According to r2SCAN+rVV10, the 189Os Mössbauer spectrum of K4Os2OCl10 (space group I4/mmm) has an Os quadrupole interaction eQV_zz of 3.98 mm/s, a main component Vzz of the EFG tensor at Os of 5.58 ×10²¹ V/m² and an asymmetry parameter of the electric field gradient at Os of 0.00.

At the r2SCAN meta-GGA level, Sr₅Sn₂Sb (space group I4/mcm) shows a n(Sb 5p) per atom summed over filled states of 4.9 and a Sb 5p-band center vs. VBM (occupied states) of -2.05 eV.

According to r2SCAN+rVV10, Ba₂HgPuS₅ (space group Cc) has a depth of the other spin channel's band edge below the valence band maximum of 0.13 eV and an energy separation between the spin-up and spin-down conduction band minima of 1.20 eV.

At the GW (G0W0@r2SCAN) level, CaLu₂O₄ (space group Fd3̄m) shows a calculated smallest direct band-gap energy Eg,dir of 6.31 eV, a calculated SOC-corrected band gap of 6.01 eV and a calculated direct band gap with SOC of 6.01 eV.

At the r2SCAN + SOC level, PdPt₂Ag (space group R3̄m) shows a MAE density of -1.38 MJ/m³ and a magneto-crystalline anisotropy energy E_MCA of -0.53 meV per magnetic atom.

At the r2SCAN meta-GGA level, Ti2IrAu (space group P4/mmm) shows a universal anisotropy of 0.97.

According to r2SCAN + SOC, Sc₃FeAl₃Si₂ (space group P6̄2m) has a Sc orbital moment for magnetization along the c axis of -0.004 μ_B, a Fe orbital moment for magnetization along the c axis of 0.059 μ_B and a Fe orbital magnetic moment (spin quantization axis along a) of 0.044 μ_B.

According to r2SCAN meta-GGA, CaNbSi₂O₇ (space group C2) has a square root of the a-axis mean-square displacement of Si at 298 K of 0.061 Å, a root mean square displacement (RMSD) of Si along the crystallographic b axis at 298 K of 0.066 Å, a 298 K rms displacement ⟨u_c²⟩^(1/2) of silicon atoms of 0.063 Å, a square root of the a-axis mean-square displacement of O at 298 K of 0.085 Å, a root mean square displacement (RMSD) of O along the crystallographic b axis at 298 K of 0.085 Å and a 298 K rms displacement ⟨u_c²⟩^(1/2) of oxygen atoms of 0.089 Å.

According to r2SCAN+rVV10, RaHgO₂ (space group R3̄m) has a main component Vzz of the EFG tensor at Hg of -78.6 ×10²¹ V/m², an asymmetry parameter of the electric field gradient at Hg of 0.00, a magnitude of e²qQ/h at the Hg site of 736 MHz and a highest pure quadrupole resonance frequency of mercury of 368 MHz.

At the r2SCAN+rVV10 with HSE06 band edges level, Pa-3 RuS2(100) on P4/nmm BiOBr(001) (remark: this method missed its lab check) shows a barrier height for electrons going from BiOBr to RuS₂ of 1.02 eV.

At the r2SCAN+rVV10 level, Sr4PaN4 (space group C2/m) shows a VB1–VB2 splitting in the spin channel of the VBM of 0.38 eV.

At the r2SCAN meta-GGA level, Sc6O2N (space group R-3) shows a magnitude of e²qQ/h at the O site of 0.743 MHz, a highest pure quadrupole resonance frequency of oxygen of 0.223 MHz, a main component Vzz of the EFG tensor at N of -1.48 ×10²¹ V/m², a magnitude of e²qQ/h at the N site of 0.733 MHz and a highest pure quadrupole resonance frequency of nitrogen of 0.550 MHz.